Simulation summary

Ir(111) with one fcc-bound O atom per four top-layer Ir atoms (2×2 periodicity), F atom (bonded to N; one of 3 alike) of intact adsorbed NF3, coverage 0.98 × 10¹⁴ cm⁻²; RPBE ΔSCF on r2SCAN+rVV10 geometries (remark: its lab check passed, but had no case like this; at best metastable, as a reacted form is lower); EB(F 1s) (EF = 0, calibrated to one experimental line) 685.77 eV
second intermediate in the aqueous cleavage of the Si-O bond of Si(OSi(OH)3)2F-OSi(OH)3 (a cluster model of SiO2) by water, 3 further explicit waters, in pure water, associative path; at this point: adduct; ωB97M-V/SMD//B3LYP-D4; bond order (Wiberg) of the Si–O linkage to the departing fragment 0.65; partial charge on the central Si from IAO population analysis 1.93 e; q_IAO(leaving O) -1.02 e
splitting of surface-bound MoOCl4 into adsorbed MoOCl3 and one chlorine adatom on the silicon-terminated (112) face of tetragonal MoSi2 precovered with 19.4 molybdenum atoms per square nanometer, surface cell area 1.24 nm²; harmonic transition-state theory on rev-vdW-DF2 (remark: this method missed its lab check on clean surfaces' barriers; the saddle has no imaginary mode on a rigid slab; an earlier saddle may be higher; may be too fast, as any rise to the separated fragments isn't counted); log10 of the reactive uptake coefficient per gas-surface collision at T = 300 °C 0.0
SiBr4 on the Si-terminated C49-TiSi2(021) surface (a < c < b); detailed balance with unit sticking on r2SCAN+rVV10//rev-vdW-DF2 (remark: the same calculation in rev-vdW-DF2 missed its lab check on binding energies); log10 k_des (s⁻¹) at 200 °C 12.5; log10 k_des (s⁻¹) at 300 °C 13.1; log10 k_des (s⁻¹) at 400 °C 13.5
IGZO (P2/m), vacant Zn site (Va_{Zn}), Ga and Zn ordered in rows, charge +1, spin 1/2, about C1 symmetry, nucleus: In with 6 O at 2.15 to 2.23 Å, 4.69 Å from the atom with the most spin; PBEsol on HSE06 geometries (remark: the state is in doubt); ¹¹⁵In nuclear quadrupole coupling constant 187 MHz; Voronoi atomic spin population ρ 0.000 electrons
H/Ge(001)-(2×1), reaction H* + H* → H2(g) (recombinative desorption) at the two atoms of one dimer (Ge-H and Si-H), 2.56 nm² surface cell; transition-state theory on HSE06-D3(BJ)//r2SCAN+rVV10 (remark: r2SCAN+rVV10 missed its lab check on barriers; a higher saddle may lie on the way; other bonds change too; the surface rearranged as it relaxed); log k (base 10, s⁻¹), 300 °C -5.4; log k (base 10, s⁻¹), 400 °C -2.6; log k (base 10, s⁻¹), 500 °C -0.5
amorphous hydrogenated silicon nitride (SiN:H) with 20 atomic percent hydrogen (simulation cell Si44N62H26), reaction Si-H + HF → Si-F + H2 of one molecule with one Si-H bond, 3-bond average, typical sites; r2SCAN on r2SCAN+rVV10 geometries (remark: barely checked against measurements; the glass is a bond-switching model; probably about 0.2 eV too low, to judge by coupled cluster on molecules); ΔE‡ (relative to the separated gas molecule and glass) 1.41 eV; activation energy relative to the molecule's lowest-energy state next to the bond 1.76 eV
gas-phase electron-impact dissociative ionization CH2FO + e⁻ → O⁺ + CH2F + 2e⁻, parent molecule: fluoromethoxy radical; r2SCAN-D4//ωB97X-D3(BJ) (remark: not checked against measurements); minimum energy thermochemically required for the reaction at 0 K 18.16 eV
clean Mo(110) surface, surface Mo atom (bonded to 10 Mo, and to Ga of the adsorbate; level with the adsorbate-free surface's top heavy atom; one of 3 alike) beside reacted GaMe3 (split into CH3Ga (on Mo) and 2 × CH3 (on Mo)), coverage 0.89 × 10¹⁴ cm⁻²; r2SCAN ΔSCF on r2SCAN+rVV10 geometries (remark: its lab check passed, but had no case like this; other products may be lower); EB(Mo 3d5/2) (EF = 0, calibrated to one experimental line) 227.59 eV; Mo 3d5/2 CLS relative to the substrate component -0.31 eV; Mo 3d5/2 CLS in the initial-state approximation, relative to the substrate peak -0.25 eV; Mo 3d5/2 final-state shift vs. the substrate line -0.06 eV
(33-67)[1-100] STGB in hcp Ru; PBEsol (remark: not checked against measurements); separation work 5.47 J/m^2
transition state for diffusion of H into the Si-terminated tetragonal WSi2(112) surface, 9.7 hydrogen adatoms per square nanometer (8 per cell), all left on the surface but the most weakly bound, which is between its best surface site and its best buried site no deeper than 2.15 Å; rev-vdW-DF2; maximum host-atom displacement induced by all H atoms in the cell 0.44 angstrom; energy needed to deform the host lattice to accommodate all H atoms in the cell 0.91 eV
the gas-phase ion-pair formation e⁻ + WBr → W⁺ + Br⁻ + e⁻; B2GP-PLYP-D3(BJ)//ωB97X-D3(BJ) (remark: not checked against measurements; includes a large, rough spin-orbit shift); minimum energy thermochemically required for the reaction at 0 K 8.04 eV
Co(0001) with a terrace Cl coverage of 7.1 nm⁻², etch step *CoCl + *Cl → CoCl2(g) (the Co is an adatom, and takes Cl from the terrace), 0.84 nm² surface cell; RPBE//r2SCAN+rVV10 (remark: not checked against measurements; the product is barely a minimum); reverse activation barrier relative to the adsorbed products 0.00 eV
O atom elimination from SbOF upon gas-phase electron capture to leave the SbF⁻ anion; ωB97M-V//ωB97X-D3(BJ) (remark: not checked against measurements); minimum energy thermochemically required for the reaction at 0 K 3.27 eV
gas-phase reaction [GaH2I]2 → 2 GaH2I; a collision-limit estimate on PBE0-D3(BJ) (remark: not checked against measurements); upper bound on log10(k∞/s⁻¹) at 200 °C 6.9; upper bound on log10(k∞/s⁻¹) at 300 °C 8.8; upper bound on log10(k∞/s⁻¹) at 400 °C 10.2
β-ZrF4 (100) surface, ligand transfer F* + AlCl2(CH3) → Cl* + AlFCl(CH3), which hands Cl to a top Zr atom (originally bonded to 6 F), 1.54 nm² surface cell; r2SCAN+rVV10; Bader atomic charge of the reacting zirconium atom in the transition-state structure 2.83 e; Bader atomic charge of the reacting fluorine atom in the transition-state structure -0.84 e; Bader atomic charge of the reacting aluminum atom in the transition-state structure 2.48 e; Bader atomic charge of the reacting chlorine atom in the transition-state structure -0.63 e